First-principles data

With RPBE, we obtain for the (110) surface of Rh2Pd6ZnIn7 (space group Fd-3m) a ΔE_H (RPBE) of -0.16 eV.